| Crystal | Symmetry | Case | Method | Remark | Result |
|---|---|---|---|---|---|
| one boron atom incorporated on the tantalum sublattice of Al3Ta at 1.3 Å below the aluminum-terminated (110) face | - | B moves off-site on relaxation | rev-vdW-DF2 | this method missed its lab check on pure metals | substitution energy (B taken from gaseous BH3 minus 3/2 H2, Ta returned to solid Ta) 1.92 eV; segregation energy (from the like site 4.0 Å deep, negative if this site is favored) -0.10 eV |
| amorphous mixed oxide of indium, gallium and zinc in the atomic proportions 5:1:3 | - | Zn atom (bonded to 4 O at 1.93 to 2.04 Å) (the lower in coupling of 2 such), pristine structure from quench run 3 | LAK on r2SCAN geometries | such values missed their lab check; a learned potential made the glass | quadrupole coupling C_Q of ⁶⁷Zn -12.4 MHz |
| TiSi2(001) (Strukturbericht C54, clean surface) | - | B atom (bonded to 3 Cl, and to Si of the surface) of intact adsorbed BCl3, surface coverage 0.64 nm⁻² | r2SCAN ΔSCF on r2SCAN+rVV10 geometries | not checked against measurements; the thin slab distorts; the surface is metastable, as it has a lower form | core-level B 1s binding-energy shift (relative to B bonded to 3 Cl in gaseous BCl3, after adding the adsorbate-free surface's work function) -4.69 eV; initial-state part of the B 1s shift (relative to B bonded to 3 Cl in gaseous BCl3, after adding the adsorbate-free surface's work function) -1.66 eV; final-state (screening) part of the B 1s shift (relative to B bonded to 3 Cl in gaseous BCl3, after adding the adsorbate-free surface's work function) -3.03 eV |
| gallium monophosphide (GaP) | No. 216 | intrinsic Frank partial, Burgers vector 1/3⟨111⟩, line along ⟨110⟩, fault plane (111), core structure: 5/7 ring, with every atom fourfold, dipole array with cores 16 Å apart | r2SCAN | this method missed its lab check; the cell has little or no gap, so it may not be converged; the structures' cores lie at unlike spacings | core energy above that of the lowest structure in r2SCAN (mean of the Ga and P cores) 0.176 eV/Å |
| cassiterite (tin(IV) oxide) | - | Ca_Sn defect | HSE06 | - | lowest stable charge -2 e |
| diamond-cubic Ge | Fd-3m | Y on Ge's site | r2SCAN | - | Bader charge of the Y atom (defect charge +1) 1.66 e; Bader charge of the Y atom (defect charge -1) 1.70 e |
| Si(111) with one H bonded to every outermost Si atom | - | etch step (*Si)GeBr3 + HF(g) → *SiH + GeBr3F(g) (HF breaking the last Ge-Si back bond), A = 1.15 nm² per surface cell | rev-vdW-DF2//r2SCAN+rVV10 | r2SCAN+rVV10 missed its lab check on barriers; a lower path may exist | activation barrier (from the adsorbed state) 2.24 eV; transition-state energy (relative to the separated reactants) 2.00 eV; reverse barrier (from the adsorbed products) 1.89 eV |
| 4H-SiC | P63mc | As on Si's site next to interstitial H, 4H polytype, charge +1, spin 1/2, on the quasi-cubic site of Si, about Cs symmetry, nucleus: H with 1 C at 1.13 Å, part of the defect, 3.51 Å from the atom with the most spin | r2SCAN on HSE06 geometries | this charge is never the stable one | isotropic ¹H hyperfine coupling a 293 MHz; axial ¹H hyperfine coupling b (A∥ = a + 2b) 2.09 MHz; net spin on the atom (in its Voronoi cell) 0.118 electrons |
| a-Si3N4 with 4.3 NH2/nm² and 4.3 NH/nm² | - | reaction [C2HN3]H* + RuO4 → [C2HN3]ORuO2(OH)* at a full inhibitor layer of 1,2,4-triazole (bound by triazole + NH2* → C2H2N3* + NH3; 3.4 per nm²), less one molecule per cell,, slab cell with a surface area of 1.16 nm² | r2SCAN+rVV10 | one patch of a glass that a learned potential made; the slab has a lower form | Bader charge of the reacting C atom at the transition state 0.98 e; Bader charge of the reacting H atom at the transition state 0.27 e |
| NdAlO3 perovskite | - | space group Pnma, unstressed, pseudo-cubic axes ordered a ≤ b ≤ c, fixed-strain monodomain response at 0 K | PBEsol | functionals give different space groups | mean static permittivity 22.1; static permittivity along a 20.4; static permittivity along b 23.0; static permittivity along c 23.0 |
| hydroxylated monoclinic ZrO2(-111) facet bearing 4.5 bridging OH groups per square nanometer | - | HfCl4 adsorbed on a full inhibitor layer of ethanol (bound by EtOH + OH* → C2H5O* + H2O; 4.5 per nm²), less one molecule per cell,, slab cell with a surface area of 1.33 nm² | r2SCAN+rVV10 | - | shortest distance from the molecule's Cl to the surface's Zr 2.68 Å; shortest distance from the molecule's Hf to the surface's O 2.11 Å; shortest distance from the molecule's Hf to an inhibitor's O 2.09 Å; height of the precursor's Hf above the undisturbed layer's top heavy atom -1.2 Å; net Bader charge of the adsorbed molecule -0.17 e |
| gas-phase reaction Te(hmds)2 → Te(hmds) + hmds | - | hmds: bis(trimethylsilyl)amido | r2SCAN-D4//PBE0-D3(BJ) | not checked against measurements | bond dissociation enthalpy at 298 K 212.5 kJ/mol |
| bare amorphous Al2O3 | - | methoxo(methyl)bis(methylcyclopentadienyl)hafnium adsorbed, 1.11 nm² cell | HSE06-D3(BJ)//r2SCAN+rVV10 | not checked against measurements; one patch of a glass that a learned potential made; the adsorbed molecule has a nearly broken bond | molecular adsorption energy (negative if bound) -3.01 eV |
| amorphous SiO2 surface with an OH density of 4.1 nm⁻² | - | reaction OH* + CF3COOH → O2CCF3* + H2O (surface group's replacement), lateral cell area of 1.45 nm² | HSE06-D3(BJ)//r2SCAN+rVV10 | not checked against measurements; one patch of a glass that a learned potential made | adsorption energy before reaction (negative if bound) -0.97 eV; reaction energy (from the separated reactants to the separated products) 0.05 eV; reaction energy (from the separated reactants to the separated products, at the best site found) -0.09 eV; reaction energy (from the separated reactants to the adsorbed products, before desorption) -0.46 eV; desorption energy of the gaseous product 0.52 eV |
| (0001) face of ruthenium with 25% of its hcp hollows filled by oxygen in a 2×2 superstructure | - | surface O atom (bonded to 3 Ru, and to Al of the adsorbate; 0.2 Å above the adsorbate-free surface's top heavy atom) beside reacted AlHMe2 (split into CH4Al (on O and Ru) and CH3 (on Ru)), surface coverage 0.99 nm⁻² | r2SCAN ΔSCF on r2SCAN+rVV10 geometries | its lab check passed, but had no case like this; other products may be lower | core-level O 1s binding energy (from the Fermi level, calibrated to one measured line) 530.62 eV |
| amorphous HfO2 with 6.7 OH per nm² | - | tetrakis(dimethylamido)hafnium adsorbed on a full inhibitor layer of methanesulfonic acid (bound by MeSO3H + OH* → CH3SO3* + H2O; 4.2 per nm²), 1.19 nm² cell, gas at 10 Pa | transition-state theory on ωB97M-V//r2SCAN+rVV10 | not checked against measurements; one patch of a glass that a learned potential made; with estimated vibrations | log10 of the equilibrium fractional coverage by the intact molecule, ignoring reactions (250 °C) -12.4 |
| gas-phase dissociative ionization e⁻ + HfCp2Br2 → HfCpBr2 + Cp⁺ + 2 e⁻ | - | - | B2GP-PLYP-D3(BJ)//ωB97X-D3(BJ) | not checked against measurements | thermochemical threshold energy at 0 K 12.40 eV |
| Rh(CO) + NH3 dissociation channel of the isolated Rh(CO)(NH3) molecule | - | - | PBE0-D3(BJ)//ωB97X-D3(BJ) | not checked against measurements | bond dissociation energy at 0 K 1.34 eV |
| tetragonal (P42/nmc) HfO2 with Lu on 12.5% of the cation sites and Ta on 12.5% of the cation sites | - | stress-free, one quasi-random Hf24Lu4Ta4O64 cell | HSE06 | not checked against measurements; the tetragonal cell is distorted, and is tetragonal only on average | calculated band gap (counting any defect levels) 5.42 eV |
| reaction TeO2(OH)(g) + e⁻ → TeO(OH)⁺(g) + O⁻(g) + e⁻ | - | - | ωB97M-V//ωB97X-D3(BJ) | not checked against measurements | thermochemical threshold energy at 0 K 9.81 eV |
| gaseous Si(CH2SiMe3)(OMe)3 | - | name: trimethoxy(trimethylsilylmethyl)silane | ωB97M-V//ωB97X-D3(BJ) | not checked against measurements | vertical ionization energy 9.81 eV; adiabatic ionization energy (the cation is in loosely held pieces) 8.26 eV |
| the gas-phase dissociative electron attachment e⁻ + SnMe(NH2)2 → Sn(NH2)2⁻ + CH3 | - | - | PBE0-D3(BJ)//ωB97X-D3(BJ) | not checked against measurements | thermochemical threshold energy at 0 K 0.77 eV |
| bixbyite diindium trioxide | - | V_O defect, charge +1, spin 1/2, about C1 symmetry, nucleus: In with 5 O at 2.08 to 2.19 Å, with the most spin | PBEsol on HSE06 geometries | probably depends on the cell's size; the isotropic part lacks core polarization | isotropic ¹¹⁵In hyperfine coupling a 560 MHz; axial ¹¹⁵In hyperfine coupling b (A∥ = a + 2b) 8.65 MHz |
| WOCl4 on an isolated monolayer of MoS2 | - | coverage 0.72 × 10¹⁴ cm⁻², molecular state | rev-vdW-DF2//r2SCAN+rVV10 | not checked against measurements | adsorption energy (negative if bound) -0.50 eV |
| ordered Hf0.5Zr0.5O2 | No. 7 | F_O–H_i pair, polar orthorhombic phase, Hf and Zr in alternate (001) planes, charge -1, spin 1/2, on the O site with 1 Hf and 2 Zr at a mean 2.11 Å, about C1 symmetry, nucleus: Hf with 7 O at 2.04 to 2.25 Å, 3.45 Å from the atom with the most spin | r2SCAN on HSE06 geometries | hardly checked against measurements for such a metal; this charge is never the stable one; the isotropic part lacks core polarization | isotropic ¹⁷⁷Hf hyperfine coupling a 16.2 MHz; axial ¹⁷⁷Hf hyperfine coupling b (A∥ = a + 2b) -0.28 MHz |
| ZrO2:Ca (Pca2₁, 3.12% cation-site substitution, 1.56% of O sites vacant for charge balance) | - | (111) film, 0% biaxial strain, Zr31CaO63 SQS cell, homogeneous polarization switching via Pbcm with O crossing the cation planes | r2SCAN+rVV10 | - | mean travel of the anions relative to the cations 0.705 Å; effective charge of an anion over its travel -2.00 e |
| pristine α-MoO3(010) | - | ligand transfer O* + Hacnac → O-H* + acnac* (acnac = 4-iminopent-2-en-2-olate), which hands acnac to a top Mo atom (originally bonded to 6 O), A = 1.29 nm² per surface cell | rev-vdW-DF2//r2SCAN+rVV10 | not checked against measurements; its electronic state is in doubt; the slab may be too thin | adsorption energy before reaction (negative if bound) -0.61 eV |
| Sn-alloyed anatase TiO2 with 1 Sn on the Ti sublattice per 8 formula units | - | (101) film at -2% biaxial strain, space group Cm, the ideal anatase cell's axes, single domain at 0 K and fixed strain | r2SCAN+rVV10 with PBEsol's Born charges and ε∞ | this method missed its lab check | lowest principal static permittivity 21.2; middle principal static permittivity 37.6; highest principal static permittivity 59.4 |
| transition state of the gas-phase protolysis Rh(MeCp)(chd) + HCl → Rh(chd)Cl + MeCpH | - | singlet path; MeCpH: 1-methylcyclopentadiene, chd: 1,3-cyclohexadiene | ωB97X-D3(BJ) | - | Rh-C distance (breaking bond) 2.22 Å; Rh-C Mayer bond order (breaking bond) 1.54; H-Cl distance (breaking bond) 1.93 Å; H-Cl Mayer bond order (breaking bond) 0.28; Rh-Cl distance (forming bond) 3.46 Å; Rh-Cl Mayer bond order (forming bond) 0.12 |
| calcium difluoride (CaF2) | No. 225 | O_i defect | G0W0 from r2SCAN + r2SCAN relaxation energies | a lower state may be missing; the guest may have taken a host atom's site; the host's gap may be too narrow; not converged with the cell's size; not checked against measurements | transition level above valence band (-1/-2) 6.70 eV |
| bare Mo(110) slab | - | C atom (in CH3OS; bonded to 3 H and S) of reacted MeSO3H (split into CH3OS (on Mo), O (on Mo) and OH (on Mo)), surface coverage 0.89 nm⁻² | PBEsol ΔSCF on r2SCAN+rVV10 geometries | not checked against measurements; other products may be lower | core-level C 1s binding-energy shift (relative to C bonded to 3 H and S in gaseous MeSO3H, after adding the adsorbate-free surface's work function) -2.40 eV |
| W(110) (clean surface) | - | tetrakis(dimethylamido)hafnium adsorbed on a full inhibitor layer of butanal (bound by butanal → C4H7O* + ½ H2; 4.0 per nm²), 1.48 nm² periodic slab, gas held at 10 Pa | transition-state theory on r2SCAN+rVV10 | not checked against measurements; with estimated vibrations | log10 of the equilibrium fractional coverage by the intact molecule, ignoring reactions (250 °C) -9.2 |